{"formula": "the reaction N2H4* → NH2NH* + H* on Ru(10-15) precovered with 1.8 (EtCp) per nm²", "case": "1.69 nm² cell", "xc": "RPBE//rev-vdW-DF2", "remark": "any barrier to entering the layer is left out", "TS energy vs. gas-phase reactant [eV]": 0.34}
{"formula": "elementary step Mo((CH3)3CN)2(N(CH3)2)2(ads) → Mo((CH3)3CN)(N(CH3)2)2(ads) + (CH3)3CN(ads) on CO-precovered Mo(110) (4.6 CO nm⁻²)", "case": "1.75 nm² cell", "xc": "optB88-vdW//rev-vdW-DF2", "remark": "the same calculation in rev-vdW-DF2 missed its lab check on clean surfaces' barriers; any barrier to entering the layer is left out", "TS energy vs. gas-phase reactant [eV]": -4.32}
{"formula": "the reaction Ir(EtCp)(chd)* → Ir(chd)* + (EtCp)* on Ir(211) precovered with 7.7 NH per nm²", "case": "1.82 nm² cell, chd: 1,3-cyclohexadiene", "xc": "rev-vdW-DF2", "remark": "this method missed its lab check on clean surfaces' barriers", "TS energy vs. gas-phase reactant [eV]": -1.53}
{"formula": "reaction Ni(EtCp)2* → Ni(EtCp)* + (EtCp)* on Ni/Si-terminated NiSi(111) precovered with 3.9 CH3 per nm²", "case": "1.54 nm² cell", "xc": "RPBE//rev-vdW-DF2", "remark": "a lower path may have been missed; any barrier to entering the layer is left out; DFT didn't follow the whole path", "TS energy vs. gas-phase reactant [eV]": 2.00}
{"formula": "the reaction SiH3CH3* → SiH2CH3* + H* on Si-terminated CoSi2(111) precovered with 3.4 (EtCp) per nm²", "case": "1.49 nm² cell", "xc": "RPBE//rev-vdW-DF2", "remark": "the layer has a lower arrangement that the search missed; the barrier may be too high, as the path starts above the reactants' lowest state", "TS energy vs. gas-phase reactant [eV]": 2.24}
{"formula": "bond cleavage in TiF4* giving TiF3* + F* on Si-terminated C54-TiSi2(111) after preadsorption of 10.3 Cl atoms nm⁻²", "case": "1.36 nm² cell", "xc": "rev-vdW-DF2", "remark": "this method missed its lab check on clean surfaces' barriers; the surface itself rearranges; counts from the reactant's rearranged layer; the top may be too high, as its layer is in a higher form than the reactant's; may include a further rebuilding of the surface; a lower path, on which other bonds change too, may exist; only an estimate, as no saddle converged", "TS energy vs. gas-phase reactant [eV]": 2.16, "ΔΔE_TS (covered − clean, each vs. gas phase) [eV]": 2.21}
{"formula": "the reaction Rh(acac)3* → Rh(acac)2* + acac* on Rh(211) precovered with 5.6 O per nm²", "case": "1.78 nm² cell, acac: acetylacetonate", "xc": "r2SCAN+rVV10//rev-vdW-DF2", "remark": "the same calculation in rev-vdW-DF2 missed its lab check on clean surfaces' barriers; any barrier to entering the layer is left out; DFT didn't follow the whole path; the slab's lower magnetic state isn't used", "TS energy vs. gas-phase reactant [eV]": -0.83}
{"formula": "dissociation of adsorbed Si3H8 into adsorbed SiH3SiHSiH3 and adsorbed H on Ni-terminated δ-Ni2Si(100), axes ordered b < a < c, at a CH2CHCH2 precoverage of 2.9 nm⁻²", "case": "1.05 nm² cell", "xc": "rev-vdW-DF2", "remark": "this method missed its lab check on clean surfaces' barriers; the layer rearranges into a higher form than its reference, and a lower one may exist", "TS energy vs. gas-phase reactant [eV]": -1.89, "ΔΔE_TS (covered − clean, each vs. gas phase) [eV]": 1.11}
{"formula": "AlH(CH3)2* dissociation to Al(CH3)2* and H* on the Al/Rh-terminated RhAl(110) surface at a preadsorbed CH3 coverage of 7.9 nm⁻²", "case": "1.01 nm² cell", "xc": "r2SCAN+rVV10//rev-vdW-DF2", "remark": "the same calculation in rev-vdW-DF2 missed its lab check on clean surfaces' barriers; the surface itself rearranges; the layer rearranges into a higher form than its reference, and a lower one may exist; any barrier to entering the layer is left out", "TS energy vs. gas-phase reactant [eV]": -0.58}
{"formula": "SiH4(a) → SiH3(a) + H(a) on Si-terminated TaSi2(10-12) predosed to a coverage of 6.5 I atoms/nm²", "case": "1.53 nm² cell", "xc": "rev-vdW-DF2", "remark": "this method missed its lab check on clean surfaces' barriers; the barrier may be far too high, as the path may not begin at the reactant's lowest pose; the surface itself rearranges; the layer rearranges into a higher form than its reference, and a lower one may exist; the search may have missed a lower arrangement of the layer; getting through the layer probably has a higher barrier", "TS energy vs. gas-phase reactant [eV]": 0.88}
{"formula": "reaction Al(N(CH3)2)3* → Al(N(CH3)2)2* + N(CH3)2* on Al-terminated θ-CuAl2(001) precovered with 1.1 iPr-amd per nm²", "case": "1.83 nm² cell, iPr-amd: N,N'-diisopropylacetamidinate", "xc": "optB88-vdW//rev-vdW-DF2", "remark": "the same calculation in rev-vdW-DF2 missed its lab check on clean surfaces' barriers", "TS energy vs. gas-phase reactant [eV]": -1.78, "ΔΔE_TS (covered − clean, each vs. gas phase) [eV]": 0.17}
{"formula": "the reaction MoO2Br2* → MoO2Br* + Br* on Si-terminated tetragonal MoSi2(112) precovered with 16.9 Si per nm²", "case": "1.24 nm² cell", "xc": "r2SCAN+rVV10//rev-vdW-DF2", "remark": "the same calculation in rev-vdW-DF2 missed its lab check on clean surfaces' barriers; the layer has a lower arrangement that the search missed; the surface itself rearranges; counts from the reactant's rearranged layer; the top may be too high, as its layer is in a higher form than the reactant's", "TS energy vs. gas-phase reactant [eV]": -2.87, "ΔΔE_TS (covered − clean, each vs. gas phase) [eV]": 0.55}
{"formula": "reaction Al(N(CH3)2)3* → Al(N(CH3)2)2* + N(CH3)2* on Al/Ni-terminated NiAl(110) precovered with 2.4 dmap per nm²", "case": "1.64 nm² cell, dmap: 1-dimethylamino-2-propoxide", "xc": "optB88-vdW//rev-vdW-DF2", "remark": "the same calculation in rev-vdW-DF2 missed its lab check on clean surfaces' barriers; the layer has a lower arrangement that the search missed; the surface itself rearranges; the layer rearranges into a higher form than its reference, and a lower one may exist; any barrier to entering the layer is left out", "TS energy vs. gas-phase reactant [eV]": -0.42}
{"formula": "reaction Ti(CH3)Cl3* → Ti(CH3)Cl2* + Cl* on Al-terminated γ-TiAl(110) precovered with 8.8 Cl per nm²", "case": "1.37 nm² cell", "xc": "optB88-vdW//rev-vdW-DF2", "remark": "the same calculation in rev-vdW-DF2 missed its lab check on clean surfaces' barriers; the surface itself rearranges; counts from the reactant's rearranged layer; the top may be too high, as its layer is in a higher form than the reactant's; the search may have missed a lower arrangement of the layer; may include a further rebuilding of the surface; the layer is metastable; only an estimate, as no saddle converged", "TS energy vs. gas-phase reactant [eV]": 2.42}
{"formula": "reaction SiH3Cl* → SiH2Cl* + H* on Si-terminated MnP-type RhSi(011) (axes b < a < c) precovered with 4.4 PF3 per nm²", "case": "1.58 nm² cell", "xc": "rev-vdW-DF2", "remark": "this method missed its lab check on clean surfaces' barriers; any barrier to entering the layer is left out", "TS energy vs. gas-phase reactant [eV]": -0.13}